Calculated properties

At the harmonic transition-state theory on RPBE//rev-vdW-DF2 level, the reaction CH3CCH* → CH3CC* + H* on Si-terminated IrSi(011) (axes b < a < c) shows a 200 °C forward rate constant, log10(k/s⁻¹) of 0.7, a 300 °C forward rate constant, log10(k/s⁻¹) of 2.9, a 400 °C forward rate constant, log10(k/s⁻¹) of 4.4, a log10 of the backward rate constant in site⁻¹ s⁻¹ at 300 °C and unit coverages of 6.3 and a log₁₀ of the surface reaction probability per collision from the gas phase at 300 °C of -4.2.

According to harmonic transition-state theory on rev-vdW-DF2, the H-transfer step from adsorbed CH2C(CH)CH2 to the Mo(111) surface, CH2C(CH)CH2* → CH2C(C)CH2* + H* (remark: this method missed its lab check on barriers) has a 200 °C forward rate constant, log10(k/s⁻¹) of 10.8, a 300 °C forward rate constant, log10(k/s⁻¹) of 11.2, a 400 °C forward rate constant, log10(k/s⁻¹) of 11.4 and a log10 of the backward rate constant in site⁻¹ s⁻¹ at 300 °C and unit coverages of 5.6.

According to harmonic transition-state theory on rev-vdW-DF2, the reaction CH2NH* → CH2* + NH* on Si-terminated hexagonal MoSi2(10-11) (remark: this method missed its lab check on barriers) has a 200 °C forward rate constant, log10(k/s⁻¹) of -0.3, a 300 °C forward rate constant, log10(k/s⁻¹) of 2.2, a 400 °C forward rate constant, log10(k/s⁻¹) of 4.0, a log10 of the backward rate constant in site⁻¹ s⁻¹ at 300 °C and unit coverages of -3.4 and a log₁₀ of the surface reaction probability per collision from the gas phase at 300 °C of 0.0.

According to harmonic transition-state theory on RPBE//rev-vdW-DF2, the reaction SiH2Cl* → SiH2* + Cl* on Co/Si-terminated CoSi2(110) has a 200 °C forward rate constant, log10(k/s⁻¹) of 6.2, a 300 °C forward rate constant, log10(k/s⁻¹) of 7.4, a 400 °C forward rate constant, log10(k/s⁻¹) of 8.2 and a log10 of the backward rate constant in site⁻¹ s⁻¹ at 300 °C and unit coverages of 8.3.

At the harmonic transition-state theory on optB88-vdW//rev-vdW-DF2 level, CH2CH* + O* -> C2H2* + OH* on Ni (111) (remark: the same calculation in rev-vdW-DF2 missed its lab check on barriers) shows a log10(kf/s⁻¹) at 200 °C, per site at unit coverages of 3.1, a log10(kf/s⁻¹) at 300 °C, per site at unit coverages of 4.9, a log10(kf/s⁻¹) at 400 °C, per site at unit coverages of 6.1 and a log10 of the backward rate constant in site⁻¹ s⁻¹ at 300 °C and unit coverages of 1.2.

At the harmonic transition-state theory on RPBE//rev-vdW-DF2 level, CH3CC* → CH2CC* + H* on the Al-terminated RuAl(100) surface shows a 200 °C forward rate constant, log10(k/s⁻¹) of -5.4, a 300 °C forward rate constant, log10(k/s⁻¹) of -2.4, a 400 °C forward rate constant, log10(k/s⁻¹) of -0.3 and a log10 of the backward rate constant in site⁻¹ s⁻¹ at 300 °C and unit coverages of 0.9.

According to harmonic transition-state theory on optB88-vdW//rev-vdW-DF2, the reaction Rh(C2H4)2(Cp)* → Rh(cyclo[CCHCHCHCH])(C2H4)2* + H* on Rh(111) precovered with 5.1 O per nm² (cell cross-section 1.57 nm^2) (remark: the same calculation in rev-vdW-DF2 missed its lab check on clean surfaces' barriers; may be too fast, as any rise to the separated fragments isn't counted) has a 200 °C forward rate constant, log10(k/s⁻¹) of 8.7, a 300 °C forward rate constant, log10(k/s⁻¹) of 9.4 and a 400 °C forward rate constant, log10(k/s⁻¹) of 9.8.

At the harmonic transition-state theory on optB88-vdW//rev-vdW-DF2 level, the reaction N2H4* + CH3O* → CH3OH* + NH2NH* on N-terminated ε-TaN(10-11) (remark: the same calculation in rev-vdW-DF2 missed its lab check on barriers) shows a log10(kf/s⁻¹) at 200 °C, per site at unit coverages of 2.3, a log10(kf/s⁻¹) at 300 °C, per site at unit coverages of 4.2, a log10(kf/s⁻¹) at 400 °C, per site at unit coverages of 5.5 and a log10 of the backward rate constant in site⁻¹ s⁻¹ at 300 °C and unit coverages of 6.6.

At the harmonic transition-state theory on rev-vdW-DF2 level, the reaction Pt(MeCp)(CH3)3* + H* → Pt(CH3)3* + MeCpH* on Si-terminated PtSi(011) (axes b < a < c) (MeCpH: 1-methylcyclopentadiene) (remark: this method missed its lab check on barriers; the saddle is only one stage's, and another may be higher; a much lower path may exist; DFT didn't follow the whole path) shows a log10(kf/s⁻¹) at 200 °C, per site at unit coverages of -2.9, a log10(kf/s⁻¹) at 300 °C, per site at unit coverages of -0.4, a log10(kf/s⁻¹) at 400 °C, per site at unit coverages of 1.4 and a log10 of the backward rate constant in site⁻¹ s⁻¹ at 300 °C and unit coverages of -17.3.

At the harmonic transition-state theory on optB88-vdW//rev-vdW-DF2 level, the surface reaction CH3Cl* → CH3* + Cl* on the Al-terminated γ-TiAl(110) surface (remark: the same calculation in rev-vdW-DF2 missed its lab check on barriers; the program warned about an electronic state) shows a 200 °C forward rate constant, log10(k/s⁻¹) of 5.0, a 300 °C forward rate constant, log10(k/s⁻¹) of 6.3, a 400 °C forward rate constant, log10(k/s⁻¹) of 7.2, a log10 of the backward rate constant in site⁻¹ s⁻¹ at 300 °C and unit coverages of -5.7 and a log₁₀ of the surface reaction probability per collision from the gas phase at 300 °C of -5.2.

According to harmonic transition-state theory on RPBE//rev-vdW-DF2, the reaction Ru(chd)(CO)3* → Ru(cyclo[CH2CHCHCHCHCH])(CO)3* + H* on Ru(0001) precovered with 3.8 NH per nm² (1.59 nm² cell, chd: 1,3-cyclohexadiene) (remark: may be too fast, as any rise to the separated fragments isn't counted) has a 200 °C forward rate constant, log10(k/s⁻¹) of 4.8, a 300 °C forward rate constant, log10(k/s⁻¹) of 6.4, a 400 °C forward rate constant, log10(k/s⁻¹) of 7.5 and a log10 of the reactive sticking coefficient at 300 °C, neglecting site blocking by the layer of -9.4.

At the harmonic transition-state theory on optB88-vdW//rev-vdW-DF2 level, the reaction Ti(NH3)* → Ti* + NH3* on N/Ti-terminated TiN(100) (remark: the same calculation in rev-vdW-DF2 missed its lab check on barriers) shows a 200 °C forward rate constant, log10(k/s⁻¹) of 6.6, a 300 °C forward rate constant, log10(k/s⁻¹) of 7.6, a 400 °C forward rate constant, log10(k/s⁻¹) of 8.3 and a log10 of the backward rate constant in site⁻¹ s⁻¹ at 300 °C and unit coverages of 10.2.

According to harmonic transition-state theory on RPBE//rev-vdW-DF2, the reaction Ru(cyclo[CCHCHCHCH])(Cp)* → Ru(Cp)* + cyclo[CCHCHCHCH]* on Ru/Si-terminated CsCl-type RuSi(110) (remark: the saddle has no imaginary mode on a rigid slab; the barrier may be too low, as DFT didn't follow the whole path) has a 200 °C forward rate constant, log10(k/s⁻¹) of 2.9, a 300 °C forward rate constant, log10(k/s⁻¹) of 4.7, a 400 °C forward rate constant, log10(k/s⁻¹) of 5.9 and a log10 of the backward rate constant in site⁻¹ s⁻¹ at 300 °C and unit coverages of 6.4.

At the harmonic transition-state theory on RPBE//rev-vdW-DF2 level, cyclo[C(CH2CH3)CH2CH2CH2CH2]_ads → cyclo[C(CH2CH3)CH2CH2CH2CH]_ads + H_ads at the Al/Ni-terminated NiAl(110) surface shows a 200 °C forward rate constant, log10(k/s⁻¹) of 13.0, a 300 °C forward rate constant, log10(k/s⁻¹) of 13.1, a 400 °C forward rate constant, log10(k/s⁻¹) of 13.1 and a log10 of the backward rate constant in site⁻¹ s⁻¹ at 300 °C and unit coverages of 6.8.

At the harmonic transition-state theory on RPBE//rev-vdW-DF2 level, the reaction Al(CH3CH(CH2)CH3)(hfac)* → Al(CH3CH(CH2)CH3)* + hfac* on Al-terminated θ-CuAl2(001) (hfac: hexafluoroacetylacetonate) (remark: the barrier may be too low, as DFT didn't follow the whole path) shows a 200 °C forward rate constant, log10(k/s⁻¹) of 1.4, a 300 °C forward rate constant, log10(k/s⁻¹) of 3.6 and a 400 °C forward rate constant, log10(k/s⁻¹) of 5.1.

At the harmonic transition-state theory on rev-vdW-DF2 level, the reaction SiBrCl2* → SiCl2* + Br* on Si-terminated C49-TiSi2(021) (axes a < c < b) (remark: this method missed its lab check on barriers) shows a 200 °C forward rate constant, log10(k/s⁻¹) of 8.4, a 300 °C forward rate constant, log10(k/s⁻¹) of 9.2, a 400 °C forward rate constant, log10(k/s⁻¹) of 9.8 and a log10 of the backward rate constant in site⁻¹ s⁻¹ at 300 °C and unit coverages of 3.0.

At the harmonic transition-state theory on RPBE//rev-vdW-DF2 level, the elementary step *SiHOC(CH3)(CHC(CH3)(O)) → *SiOC(CH3)(CHC(CH3)(O)) + *H on the Si termination of RhSi(011) (structure type MnP, cell axes b < a < c) shows a 200 °C forward rate constant, log10(k/s⁻¹) of 6.6, a 300 °C forward rate constant, log10(k/s⁻¹) of 7.8, a 400 °C forward rate constant, log10(k/s⁻¹) of 8.7 and a log10 of the backward rate constant in site⁻¹ s⁻¹ at 300 °C and unit coverages of 11.9.

According to harmonic transition-state theory on r2SCAN+rVV10//rev-vdW-DF2, CH2C(O)CHCHCHCH* + O* -> CHCHCHCHC(CH)O* + OH* on Ir (211) (remark: the same calculation in rev-vdW-DF2 missed its lab check on barriers; a much lower path may exist) has a log10(kf/s⁻¹) at 200 °C, per site at unit coverages of -5.1, a log10(kf/s⁻¹) at 300 °C, per site at unit coverages of -1.8, a log10(kf/s⁻¹) at 400 °C, per site at unit coverages of 0.4 and a log10 of the backward rate constant in site⁻¹ s⁻¹ at 300 °C and unit coverages of -3.1.

According to harmonic transition-state theory on rev-vdW-DF2, the loss of one Cl atom from adsorbed Al(CH3)2Cl to the Al/Sc-terminated Al3Sc(111) surface, leaving Al(CH3)2* and Cl* (remark: this method missed its lab check on barriers; no saddle, as the path falls straight to the products) has a 200 °C forward rate constant, log10(k/s⁻¹) of 11.2, a 300 °C forward rate constant, log10(k/s⁻¹) of 11.4, a 400 °C forward rate constant, log10(k/s⁻¹) of 11.5, a log10 of the backward rate constant in site⁻¹ s⁻¹ at 300 °C and unit coverages of 10.0 and a log₁₀ of the surface reaction probability per collision from the gas phase at 300 °C of 0.0.

At the harmonic transition-state theory on RPBE//rev-vdW-DF2 level, the Cl-transfer step from adsorbed SiCl2CH3 to the Co(0001) surface, SiCl2CH3* → SiClCH3* + Cl* shows a 200 °C forward rate constant, log10(k/s⁻¹) of 11.5, a 300 °C forward rate constant, log10(k/s⁻¹) of 11.6, a 400 °C forward rate constant, log10(k/s⁻¹) of 11.7 and a log10 of the backward rate constant in site⁻¹ s⁻¹ at 300 °C and unit coverages of 7.8.

According to harmonic transition-state theory on r2SCAN+rVV10//rev-vdW-DF2, the reaction CH2C* → CH2* + C* on Ni/Si-terminated NiSi(111) (remark: the same calculation in rev-vdW-DF2 missed its lab check on barriers; the saddle has no imaginary mode on a rigid slab) has a 200 °C forward rate constant, log10(k/s⁻¹) of -10.1, a 300 °C forward rate constant, log10(k/s⁻¹) of -6.1 and a 400 °C forward rate constant, log10(k/s⁻¹) of -3.2.

At the harmonic transition-state theory on rev-vdW-DF2 level, the reaction Sc(MeCp)2* → Sc(cyclo[C(CH2)CHCHCHCH])(MeCp)* + H* on Sc/Si-terminated ScSi(010) (axes c < a < b) (remark: this method missed its lab check on barriers; the barrier may be too low, as DFT didn't follow the whole path) shows a 200 °C forward rate constant, log10(k/s⁻¹) of 1.5, a 300 °C forward rate constant, log10(k/s⁻¹) of 3.5, a 400 °C forward rate constant, log10(k/s⁻¹) of 4.9 and a log10 of the backward rate constant in site⁻¹ s⁻¹ at 300 °C and unit coverages of 3.5.

At the harmonic transition-state theory on RPBE//rev-vdW-DF2 level, the surface reaction Co(CH3C(O)CHC(CH2)O)(ads) → Co(ads) + CH3C(O)CHC(CH2)O(ads) on CoAl(110), Al/Co-terminated (remark: the saddle has no imaginary mode on a rigid slab; the program warned about an electronic state) shows a 200 °C forward rate constant, log10(k/s⁻¹) of 2.0, a 300 °C forward rate constant, log10(k/s⁻¹) of 3.7 and a 400 °C forward rate constant, log10(k/s⁻¹) of 4.9.

At the harmonic transition-state theory on RPBE//rev-vdW-DF2 level, the reaction AlH(Cp)* → AlH* + (Cp)* on Al-terminated Al3Ti(110) (remark: the saddle has no imaginary mode on a rigid slab) shows a 200 °C forward rate constant, log10(k/s⁻¹) of 6.4, a 300 °C forward rate constant, log10(k/s⁻¹) of 7.5, a 400 °C forward rate constant, log10(k/s⁻¹) of 8.3 and a log10 of the backward rate constant in site⁻¹ s⁻¹ at 300 °C and unit coverages of 10.1.

At the harmonic transition-state theory on RPBE//rev-vdW-DF2 level, the dissociation of adsorbed CH3NH to adsorbed CH3 and NH on Si-terminated TiSi(210) (lattice constants b < c < a) shows a 200 °C forward rate constant, log10(k/s⁻¹) of -2.3, a 300 °C forward rate constant, log10(k/s⁻¹) of 0.4, a 400 °C forward rate constant, log10(k/s⁻¹) of 2.4 and a log10 of the backward rate constant in site⁻¹ s⁻¹ at 300 °C and unit coverages of -3.5.

At the harmonic transition-state theory on rev-vdW-DF2 level, the reaction H2O* + Cl* → HCl* + OH* on Al-terminated Al3Ta(110) (remark: this method missed its lab check on barriers; a lower minimum lies just before the saddle) shows a log10(kf/s⁻¹) at 200 °C, per site at unit coverages of 8.3, a log10(kf/s⁻¹) at 300 °C, per site at unit coverages of 8.9 and a log10(kf/s⁻¹) at 400 °C, per site at unit coverages of 9.4.

At the harmonic transition-state theory on r2SCAN+rVV10//rev-vdW-DF2 level, CH3O* → CH3* + O* on the Si-terminated Mo3Si(110) surface (remark: the same calculation in rev-vdW-DF2 missed its lab check on barriers) shows a 200 °C forward rate constant, log10(k/s⁻¹) of -4.6, a 300 °C forward rate constant, log10(k/s⁻¹) of -1.4, a 400 °C forward rate constant, log10(k/s⁻¹) of 0.8 and a log10 of the backward rate constant in site⁻¹ s⁻¹ at 300 °C and unit coverages of -8.1.

At the harmonic transition-state theory on rev-vdW-DF2 level, CHC(O)CH2O* + O* -> CHC(O)CHO* + OH* on Cu (111) (remark: this method missed its lab check on barriers) shows a log10(kf/s⁻¹) at 200 °C, per site at unit coverages of 2.4, a log10(kf/s⁻¹) at 300 °C, per site at unit coverages of 4.3, a log10(kf/s⁻¹) at 400 °C, per site at unit coverages of 5.6 and a log10 of the backward rate constant in site⁻¹ s⁻¹ at 300 °C and unit coverages of -0.6.

According to harmonic transition-state theory on optB88-vdW//rev-vdW-DF2, SiClOC(CH3)(CHC(CH3)(O))* → acac* + SiCl* on the Si-terminated NiSi2(111) surface (acac: acetylacetonate) (remark: the same calculation in rev-vdW-DF2 missed its lab check on barriers) has a 200 °C forward rate constant, log10(k/s⁻¹) of 1.5, a 300 °C forward rate constant, log10(k/s⁻¹) of 3.7, a 400 °C forward rate constant, log10(k/s⁻¹) of 5.3 and a log10 of the backward rate constant in site⁻¹ s⁻¹ at 300 °C and unit coverages of 7.9.

At the harmonic transition-state theory on r2SCAN+rVV10//rev-vdW-DF2 level, the reaction Ir(EtCp)* → Ir(cyclo[C(CHCH3)CHCHCHCH])* + H* on Al/Ir-terminated IrAl(110) (remark: the same calculation in rev-vdW-DF2 missed its lab check on barriers) shows a 200 °C forward rate constant, log10(k/s⁻¹) of 7.5, a 300 °C forward rate constant, log10(k/s⁻¹) of 8.3, a 400 °C forward rate constant, log10(k/s⁻¹) of 9.0 and a log10 of the backward rate constant in site⁻¹ s⁻¹ at 300 °C and unit coverages of 5.8.

According to harmonic transition-state theory on r2SCAN+rVV10//rev-vdW-DF2, the reaction P2* → 2 P* on Ni-terminated δ-Ni2Si(100) (axes b < a < c) (remark: the same calculation in rev-vdW-DF2 missed its lab check on barriers; the saddle has no imaginary mode on a rigid slab; the barrier may be too low, as DFT didn't follow the whole path) has a 200 °C forward rate constant, log10(k/s⁻¹) of 10.1, a 300 °C forward rate constant, log10(k/s⁻¹) of 10.6 and a 400 °C forward rate constant, log10(k/s⁻¹) of 11.0.

At the harmonic transition-state theory on RPBE//rev-vdW-DF2 level, the reaction SiHBr3* → SiBr3* + H* on Si-terminated tetragonal WSi2(112) (remark: the reactant is unbound in this method, so this means little) shows a 200 °C forward rate constant, log10(k/s⁻¹) of 7.4, a 300 °C forward rate constant, log10(k/s⁻¹) of 8.3 and a 400 °C forward rate constant, log10(k/s⁻¹) of 8.9.